Simulation summary

* tetragonal (P42/nmc) HfO2 with Ca on 3.12% of the cation sites and compensating vacancies on 1.56% of the O sites, clamped to the polar phase's (001) plane at 0% biaxial strain, in its own lowest orientation, one quasi-random Hf31CaO63 cell: r2SCAN+rVV10 (remark: not checked against measurements) direction-averaged optical permittivity 4.68
* ZrO2 in the tetragonal P42/nmc phase with 6.25% titanium substitution on the cation sublattice, fully relaxed, single Zr30Ti2O64 SQS: HSE06 hybrid DFT (remark: not checked against measurements; the cell is held, and may deform if free) direction-averaged optical permittivity 4.77
* t-HfO2:Mg (P42/nmc) with 3.12% Mg on the cation sublattice and 1.56% charge-compensating V_O on the O sublattice, lattice-matched to the polar phase's (111) plane under -2% biaxial strain, own minimum-energy orientation, cation disorder from a single Hf31MgO63 SQS: DFT-LDA (remark: not checked against measurements; the tetragonal cell is distorted, and is tetragonal only on average) direction-averaged optical permittivity 5.11
* t-HfO2:Gd (P42/nmc) with 12.5% Gd on the cation sublattice and 3.12% charge-compensating V_O on the O sublattice, lattice-matched to the polar phase's (111) plane under +2% biaxial strain, own minimum-energy orientation, cation disorder from a single Hf28Gd4O62 SQS: r2SCAN+rVV10 (remark: not checked against measurements; the tetragonal cell is distorted, and is tetragonal only on average) direction-averaged optical permittivity 4.63
* ZrO2 in the tetragonal P42/nmc phase with 6.25% titanium substitution on the cation sublattice, lattice-matched to the polar phase's (111) plane under -2% biaxial strain, own minimum-energy orientation, cation disorder from a single Zr30Ti2O64 SQS: r2SCAN meta-GGA (remark: not checked against measurements) direction-averaged optical permittivity 5.09
* HfO2:Al,Ta (6.25 and 6.25 cat%, respectively) in the monoclinic P21/c phase, fully relaxed, single Hf28Al2Ta2O64 SQS: DFT-LDA (remark: not checked against measurements) direction-averaged optical permittivity 4.98
* tetragonal (P42/nmc) Hf0.5Zr0.5O2 with Lu on 6.25% of the cation sites and compensating vacancies on 1.56% of the O sites, clamped to the polar phase's (001) plane at 0% biaxial strain, in its own lowest orientation, one quasi-random Hf15Zr15Lu2O63 cell: DFT-LDA (remark: not checked against measurements) direction-averaged optical permittivity 5.30
* t-ZrO2:Al (P42/nmc) with 6.25% Al on the cation sublattice and 1.56% charge-compensating V_O on the O sublattice, lattice-matched to the polar phase's (111) plane under +2% biaxial strain, own minimum-energy orientation, cation disorder from a single Zr30Al2O63 SQS: r2SCAN meta-GGA (remark: not checked against measurements; the tetragonal cell is distorted, and is tetragonal only on average) direction-averaged optical permittivity 4.89
* ZrO2:La,Ta (6.25 and 6.25 cat%, respectively) in the monoclinic P21/c phase, fully relaxed, single Zr28La2Ta2O64 SQS: r2SCAN+rVV10 (remark: not checked against measurements) direction-averaged optical permittivity 4.93
* HfO2 in the tetragonal P42/nmc phase with 9.38% silicon substitution on the cation sublattice, fully relaxed, single Hf29Si3O64 SQS: HSE06 hybrid DFT (remark: not checked against measurements; the tetragonal cell is distorted, and is tetragonal only on average) direction-averaged optical permittivity 4.30
* tetragonal (P42/nmc) HfO2 co-doped with La on 12.5% and Ce on 6.25% of the cation sites, with compensating vacancies on 3.12% of the O sites, fully relaxed, single Hf26La4Ce2O62 SQS: DFT (PBEsol) (remark: not checked against measurements; the tetragonal cell is distorted, and is tetragonal only on average; the cell is held, and may deform if free) direction-averaged optical permittivity 5.28
* monoclinic Hf0.5Zr0.5O2 of space group P21/c doped with Ga at a 6.25% cation-site fraction and F at a 3.12% anion-site fraction, fully relaxed, single Hf15Zr15Ga2O62F2 SQS: DFT (PBEsol) (remark: not checked against measurements) direction-averaged optical permittivity 5.02
* Hf0.5Zr0.5O2 in the tetragonal P42/nmc phase with 6.25% germanium substitution on the cation sublattice, lattice-matched to the polar phase's (111) plane under +2% biaxial strain, own minimum-energy orientation, cation disorder from a single Hf15Zr15Ge2O64 SQS: DFT (PBEsol) (remark: not checked against measurements; the tetragonal cell is distorted, and is tetragonal only on average) direction-averaged optical permittivity 5.25
* lanthanum- and yttrium-doped Pca2_1 HfO2 with the two dopants on 6.25% and 6.25% of the cation sites respectively and 3.12% of the O sites vacant for charge compensation, fully relaxed, single Hf28La2Y2O62 SQS: DFT (PBEsol) (remark: not checked against measurements) direction-averaged optical permittivity 5.02
* tetragonal ZrO2 (P42/nmc) whose O sites are 1.56% vacant, uncompensated, epitaxially constrained to the polar phase's -2% biaxially strained (001) plane, in its own most stable orientation, Zr32O63 cell: DFT-LDA (remark: not checked against measurements) direction-averaged optical permittivity 5.88
* P21/c ZrO2 doped with 6.25% Si on cation sites, the dopants filling adjacent cation planes in turn perpendicular to the b axis of the polar phase, Zr30Si2O64 supercell, cell shape and volume relaxed to zero stress: r2SCAN meta-GGA (remark: not checked against measurements; the monoclinic phase is strongly distorted) direction-averaged optical permittivity 4.75